With r2SCAN meta-GGA, we obtain for LaFeSn3 (I4mm, No. 107) a CIE L* of 79, a CIE 1976 a* coordinate of -2, a b* coordinate in CIELAB colour space of 3 and a CIE 1976 a,b chroma of 3.

With r2SCAN meta-GGA, we obtain for LaCuGa (P-6m2) a NN Cu–Ga separation of 2.58 Å, a NN La–Ga separation of 3.17 Å and a NN La–Cu separation of 3.20 Å.

With r2SCAN+U, we obtain for Ca2FeSbO6 (P21/m) a conduction-band effective mass along the [101] axis of 27 m_0.

With r2SCAN meta-GGA, we obtain for Cu3Rh3Se8 (R-3m) a ⟨ε2^inter⟩ (800–2500 nm) of 17.